Simulation summary

GaVO4 (Cmcm), (110) surface, 9.2 Å film by DFT-r2SCAN => valence band maximum below the vacuum level 4.39 eV
Rb2Se5 (C2/m), (010) surface, 21.2 Å film by WC => valence band maximum below the vacuum level 4.33 eV
Au2BrI (P42cm), sheet, 1 layer by DFT-r2SCAN (remark: doubtful) => valence band maximum below the vacuum level 4.99 eV
HgZnO2(10-10) surface (R-3m, rhombohedral), t_film = 5.5 Å by DFT-PBEsol => valence band maximum below the vacuum level 5.14 eV
Ca2Ni3O8 (C2/m), (110) surface, 15.0 Å film by DFT-PBEsol => valence band maximum below the vacuum level 5.15 eV
NaNpCO5(1 0 0) surface (Pmn21, orthorhombic), t_film = 9.7 Å by HISS => valence band maximum below the vacuum level 4.01 eV
Ca2HfO4(1 0 0) surface (Pbam, orthorhombic), t_film = 14.2 Å by vdW-DF-C09 => valence band maximum below the vacuum level 5.52 eV
palladium trifluoride (PdF3) (P321, trigonal), (10-10) slab, t_film = 6.3 Å by DFT (LDA) => valence band maximum below the vacuum level 8.20 eV
KBH4 (P42/nmc), (100) surface, 11.6 Å film by LAK => valence band maximum below the vacuum level 6.84 eV
In4PAs3 (Cm), (010) surface, 10.7 Å film by DFT-HSE06 => valence band maximum below the vacuum level 5.34 eV
Nb2Sn3S10 (C2/m), sheet, 1 layer by vdW-DF-cx => valence band maximum below the vacuum level 5.81 eV
AsP (P2/m, monoclinic), two-dimensional crystal, 2L by rVV10 => valence band maximum below the vacuum level 5.31 eV
CsCdTlCl6 (P312), (11-20) surface, 6.8 Å film by DFT-r2SCAN => valence band maximum below the vacuum level 7.66 eV
MgHN(1 1 0) surface (Ama2, orthorhombic), t_film = 7.0 Å by mBEEF => valence band maximum below the vacuum level 4.95 eV
ScAlN2(1 0 1) surface (P4/nmm, tetragonal), t_film = 11.5 Å by DFT-r2SCAN => valence band maximum below the vacuum level 2.99 eV
Ga2GeTe(1 1 0) surface (I-42d, tetragonal), t_film = 16.8 Å by vdW-DF2 => valence band maximum below the vacuum level 4.82 eV
CsPdTe(0 1 0) surface (C2/m, monoclinic), t_film = 9.1 Å by DFT-r2SCAN => valence band maximum below the vacuum level 4.28 eV
AgHS (Aem2, orthorhombic), two-dimensional crystal, 4L by MGGAC => valence band maximum below the vacuum level 5.67 eV
GeSbTe (Pnna, orthorhombic), two-dimensional crystal, 2L by rev-vdW-DF2 => valence band maximum below the vacuum level 4.98 eV
Pb2GeBr6 (P-31m, trigonal), two-dimensional crystal, 2L by DFT-HSE06 => valence band maximum below the vacuum level 7.10 eV
B2CS(1 1 0) surface (I-42d, tetragonal), t_film = 7.3 Å by MVS => valence band maximum below the vacuum level 5.31 eV
CsC2N5(0 0 1) surface (C2/c, monoclinic), t_film = 15.0 Å by r2SCAN+SOC => valence band maximum below the vacuum level 6.83 eV
Sr2CrN3(0 0 1) surface (P-1, triclinic), t_film = 6.0 Å by TASK => valence band maximum below the vacuum level 2.72 eV
CuIrS2(1 0 0) surface (P21/m, monoclinic), t_film = 11.8 Å by DFT-PBEsol => valence band maximum below the vacuum level 5.26 eV
rubidium uranate (Rb2UO4) (I4/mmm, tetragonal), (1 0 0) slab, t_film = 10.8 Å by DFT-r2SCAN => valence band maximum below the vacuum level 3.50 eV
WSSe (Pmma), sheet, 1 layer by r2SCAN+D3(BJ) => valence band maximum below the vacuum level 5.57 eV
Sr3SSe2(11-20) surface (P-3m1, trigonal), t_film = 4.3 Å by DFT-r2SCAN => valence band maximum below the vacuum level 4.78 eV
hafnium disulfide (HfS2) (R-3m, rhombohedral), two-dimensional crystal, 4L by r2SCAN+rVV10 => valence band maximum below the vacuum level 6.68 eV
B4PAs2Sb(11-20) surface (R3m, rhombohedral), t_film = 6.8 Å by DFT (LDA) => valence band maximum below the vacuum level 5.31 eV
CaSb(11-20) surface (R3m, rhombohedral), t_film = 7.2 Å by DFT-r2SCAN => valence band maximum below the vacuum level 3.87 eV
RbInP(0 1 0) surface (C2/m, monoclinic), t_film = 8.3 Å by optB88-vdW => valence band maximum below the vacuum level 2.79 eV
Hg5Se3Te2(1 0 0) surface (Imm2, orthorhombic), t_film = 8.9 Å by HSEsol (remark: doubtful: the cells may differ in a second way, such as a distortion that only some of them made, so their differences needn't come from the stated change) => valence band maximum below the vacuum level 5.65 eV